DFT results

At the HSE06 on r²SCAN+rVV10 geometries level, Gd-doped polar orthorhombic HfO$_2$ (Pca2₁) with Gd on 12.5% of cation sites and charge-compensating vacancies on 3.12% of O sites ((111) film, -2% biaxial strain, Hf$_{28}$Gd$_4$O$_{62}$ SQS cell, homogeneous polarization switching with polar and spacer layers interchanged) (remark: includes an atom's hop to another site; 4f levels left out) shows a theoretical electronic band gap (at the transition state) of 5.4 eV.
According to r²SCAN+rVV10, NaCl-type Al$_{0.75}$Sc$_{0.25}$N with beryllium substituting for 8.33% of the cations and oxygen for 8.33% of the anions (stress-free, Al$_{32}$Sc$_{12}$Be$_4$N$_{44}$O$_4$ SQS supercell, one configuration) (remark: the same calculation in HSE06 missed its lab check) has a theoretical electronic band gap (counting any defect levels) of 2.3 eV.
According to HSE06 on r²SCAN+rVV10 geometries, polar orthorhombic Hf$_{0.75}$Zr$_{0.25}$O$_2$ (space group 29) with a cation-site Si fraction of 6.25% (zero pressure, single Hf$_{23}$Zr$_7$Si$_2$O$_{64}$ SQS realization, lowest switching path found with all atoms free to move independently, 32 f.u.) has a theoretical electronic band gap (at the transition state) of 6.0 eV.
At the r²SCAN+rVV10 level, perovskite KTaO3 with 1 Nb for Ta in 8 formula units (stress-free, space group R3m) (remark: not checked against measurements) shows a theoretical electronic band gap of 2.5 eV.
According to r2SCAN meta-GGA, Y-doped polar orthorhombic HfO$_2$ (Pca2₁) with Y on 12.5% of cation sites and charge-compensating vacancies on 3.12% of O sites ((001) film, ε$_{xx}$ = ε$_{yy}$ = -2%, single SQS cell (Hf$_{28}$Y$_4$O$_{62}$)) (remark: not checked against measurements) has a theoretical electronic band gap (counting any defect levels) of 4.4 eV.
According to HSE06 on r²SCAN+rVV10 geometries, SnS-structured monolayer SnGeSSe with Ge and Se uppermost and Sn and S lowermost (optimized after seeding polar displacements) (remark: not checked against measurements) has a theoretical electronic band gap of 1.9 eV.
At the HSE06 on r²SCAN+rVV10 geometries level, wurtzite AlN co-doped with B (4.17% of cation sites) and Y (4.17% of cation sites) (fully relaxed, one Al$_{44}$B$_2$Y$_2$N$_{48}$ SQS, uniform switching through the layered hexagonal (P6_3/mmc) structure) shows a theoretical electronic band gap (at the transition state) of 4.0 eV.
According to HSE06 on r²SCAN+rVV10 geometries, antipolar orthorhombic (Pbca) HfO2 with La on 12.5% of the cation sites and compensating vacancies on 3.12% of the O sites, with the dopants filling adjacent cation planes in turn, normal to the polar phase's a axis (Hf$_{28}$La$_4$O$_{62}$ supercell, zero stress) (remark: not checked against measurements) has a theoretical electronic band gap (counting any defect levels) of 5.6 eV.
At the optB86b-vdW level, a homobilayer of antiparallel GaSe-type InTe in the AbbA CbbC configuration (stacking written from the bottom layer up, anion sites capitalized) (remark: not checked against measurements) shows a theoretical electronic band gap of 0.9 eV.
According to HSE06 on r²SCAN+rVV10 geometries, O-deficient orthorhombic Pca2_1 ZrO$_2$ with uncompensated vacancies on 1.56% of the O sites ((001) film at 0% biaxial strain, Zr32O63 cell, lowest unconstrained path found for polarization reversal in 32 formula units) has a theoretical electronic band gap (at the transition state) of 2.4 eV.
According to HSE06 on r²SCAN+rVV10 geometries, rs-GaN with 12.5 cation% Be and 12.5 cation% Ge (stress-free, Ga$_{36}$Be$_6$Ge$_6$N$_{48}$ SQS supercell, one configuration) (remark: this method missed its lab check) has a theoretical electronic band gap (counting any defect levels) of 2.2 eV.
According to HSE06 on r²SCAN+rVV10 geometries, antipolar orthorhombic ZrO$_2$ (space group Pbca) in which yttrium substitutes for 6.25% of the cations and hydrogen for 3.12% of the anions (stress-free, Zr$_{30}$Y$_2$O$_{62}$H$_2$ SQS supercell, one configuration) (remark: not checked against measurements) has a theoretical electronic band gap (counting any defect levels) of 5.3 eV.
According to DD-PBE0 on r²SCAN+rVV10 geometries, 1 Hf_Mg + 1 V_Mg in 16-formula-unit rock-salt MgO (most stable configuration found, cell and ions fully relaxed, I4/mmm symmetry) (remark: not checked against measurements) has a theoretical electronic band gap of 7.8 eV.
At the rev-vdW-DF2 with spin-orbit coupling level, a vdW bilayer of In$_2$S$_3$ with α-In$_2$Se$_3$-type layers stacked AcBbA BcCaB and their four-coordinate sides in contact (out-of-plane pressure of 4 GPa, stacking labeled bottom to top, anions in uppercase) (remark: not checked against measurements; a layer's own planes slip at some shifts, so it may keep its form only by symmetry) shows a theoretical electronic band gap of 0.9 eV.
At the HSE06 on r²SCAN+rVV10 geometries level, wurtzite AlN co-doped with Zn (8.33% of cation sites) and Ge (8.33% of cation sites) (stress-free, Al$_{40}$Zn$_4$Ge$_4$N$_{48}$ SQS supercell, one configuration) (remark: this method missed its lab check) shows a theoretical electronic band gap (counting any defect levels) of 4.2 eV.
According to HSE06 on r²SCAN+rVV10 geometries, Y-doped layered hexagonal AlN (8.33% of cation sites, layers held flat) (ε$_{xx}$ = ε$_{yy}$ = +2% referred to the wurtzite phase's (0001) plane, one SQS realization, Al$_{44}$Y$_4$N$_{48}$) (remark: this method missed its lab check) has a theoretical electronic band gap (counting any defect levels) of 3.9 eV.
According to DFT (PBEsol), Pca2₁ HfO$_2$ with Y on 6.25% and V on 6.25% of the cation sites (stress-free, Hf$_{28}$Y$_2$V$_2$O$_{64}$ SQS supercell, one configuration) (remark: not checked against measurements) has a theoretical electronic band gap (counting any defect levels) of 1.7 eV.
At the HSE06 on r²SCAN+rVV10 geometries level, polar Pca2₁ Hf$_{0.5}$Zr$_{0.5}$O$_2$ with anion-site N at 3.12% and charge-compensating O vacancies at 1.56% of the O sites ((111) film, ε$_{xx}$ = ε$_{yy}$ = -2%, single SQS cell (Hf$_{16}$Zr$_{16}$O$_{61}$N$_2$)) (remark: not checked against measurements) shows a theoretical electronic band gap (counting any defect levels) of 4.7 eV.
According to HSE06 on r²SCAN+rVV10 geometries, Ba-doped polar orthorhombic Hf$_{0.25}$Zr$_{0.75}$O$_2$ (Pca2₁) with Ba on 6.25% of cation sites and charge-compensating vacancies on 3.12% of O sites (0 GPa, one Zr$_{23}$Hf$_7$Ba$_2$O$_{62}$ quasirandom supercell, spatially uniform +P to −P switching, cross-plane oxygen motion through Pbcm) has a theoretical electronic band gap (at the transition state) of 5.0 eV.
According to HSE06 hybrid DFT, tetragonal (P42/nmc) Hf$_{0.5}$Zr$_{0.5}$O$_2$:La,H with La at a cation-site fraction of 6.25% and H at an anion-site fraction of 3.12% (stress-free, Hf$_{15}$Zr$_{15}$La$_2$O$_{62}$H$_2$ SQS supercell, one configuration) (remark: not checked against measurements; the tetragonal cell is distorted, and is tetragonal only on average) has a theoretical electronic band gap (counting any defect levels) of 5.5 eV.
At the HSE06 on r²SCAN+rVV10 geometries level, Mg-doped polar orthorhombic Hf$_{0.75}$Zr$_{0.25}$O$_2$ (Pca2₁) with Mg on 3.12% of cation sites and charge-compensating vacancies on 1.56% of O sites (zero pressure, single Hf$_{23}$Zr$_8$MgO$_{63}$ SQS realization, lowest switching path found with all atoms free to move independently, 32 f.u.) shows a theoretical electronic band gap (at the transition state) of 5.5 eV.
At the HSE06 on r²SCAN+rVV10 geometries level, tetragonal P42/nmc Hf$_{0.75}$Zr$_{0.25}$O$_2$ with Sc substituting 12.5% of the cation sites and charge-compensating vacancies on 3.12% of the O sites (stress-free, Hf$_{21}$Zr$_7$Sc$_4$O$_{62}$ SQS supercell, one configuration) (remark: not checked against measurements) shows a theoretical electronic band gap (counting any defect levels) of 5.8 eV.
At the HSE06 on r²SCAN+rVV10 geometries level, wurtzite GaN co-doped with Sr (4.17% of cation sites) and Sn (4.17% of cation sites) (fully relaxed, one Ga$_{44}$Sr$_2$Sn$_2$N$_{48}$ SQS, uniform switching through the layered hexagonal (P6_3/mmc) structure) shows a theoretical electronic band gap (at the transition state) of 2.4 eV.
According to HSE06 on r²SCAN+rVV10 geometries, zinc blende Al0.67Sc0.33N with Zn on 8.33% of the cation sites and O on 8.33% of the anion sites (stress-free, one quasi-random Al28Sc16Zn4N44O4 cell) (remark: this method missed its lab check) has a theoretical electronic band gap (counting any defect levels) of 3.7 eV.
According to HSE06 hybrid DFT, monoclinic (P21/c) Hf0.5Zr0.5O2 with Ba on 6.25% of the cation sites and W on 6.25% of the cation sites (stress-free, one quasi-random Hf14Zr14Ba2W2O64 cell) (remark: not checked against measurements) has a theoretical electronic band gap (counting any defect levels) of 4.2 eV.
According to HSE06 hybrid DFT, (Y, V)-codoped t-ZrO$_2$ (P42/nmc) with dopants on 6.25% and 6.25% of cation sites, respectively (stress-free, Zr$_{28}$Y$_2$V$_2$O$_{64}$ SQS supercell, one configuration) (remark: not checked against measurements; the tetragonal cell is distorted, and is tetragonal only on average) has a theoretical electronic band gap (counting any defect levels) of 4.3 eV.
According to HSE06 on r²SCAN+rVV10 geometries, wurtzite GaN with Mg on 4.17% of the cation sites and Sn on 4.17% of the cation sites (stress-free, one quasi-random Ga44Mg2Sn2N48 cell, lowest unconstrained path found for polarization reversal in 48 formula units) has a theoretical electronic band gap (at the transition state) of 2.9 eV.
At the r2SCAN meta-GGA level, the antipolar Pbca phase of ZrO$_2$ with Sr substituted on 6.25% of the cation sites and 3.12% of the O sites vacant for charge compensation (film constrained in plane to the (111) net of the polar phase, biaxially strained by +2%, own lowest-energy orientation, alloy modeled by one Zr$_{30}$Sr$_2$O$_{62}$ SQS) (remark: not checked against measurements) shows a theoretical electronic band gap (counting any defect levels) of 4.2 eV.
According to r2SCAN meta-GGA, (Mg, Zr) co-doped layered hexagonal AlN with 8.33% Mg and 8.33% Zr on the cation sites, layers held flat (ε$_{xx}$ = ε$_{yy}$ = +3% referred to the wurtzite phase's (0001) plane, one SQS realization, Al$_{40}$Mg$_4$Zr$_4$N$_{48}$) (remark: the same calculation in HSE06 missed its lab check) has a theoretical electronic band gap (counting any defect levels) of 2.1 eV.
According to HSE06 on r²SCAN+rVV10 geometries, wurtzite AlN co-doped with B (16.7% of cation sites) and Gd (16.7% of cation sites) (stress-free, Al$_{32}$B$_8$Gd$_8$N$_{48}$ SQS supercell, one configuration) (remark: this method missed its lab check; 4f levels left out) has a theoretical electronic band gap (counting any defect levels) of 3.4 eV.
According to DD-PBE0 on r²SCAN+rVV10 geometries, perovskite BaTiO$_3$ with 1 Ba replaced by Na and 1 Ti by Ta in a supercell of 8 formula units (SQS, no configurational averaging, zero stress, space group: Cm) (remark: not checked against measurements) has a theoretical electronic band gap of 3.8 eV.
According to HSE06 on r²SCAN+rVV10 geometries, Pca2₁ ZrO$_2$ with La on 12.5% and W on 6.25% of the cation sites (zero stress, single Zr$_{26}$La$_4$W$_2$O$_{64}$ SQS, homogeneous polarization switching via the tetragonal phase) (remark: the tetragonal structure is distorted) has a theoretical electronic band gap (at the transition state) of 4.0 eV.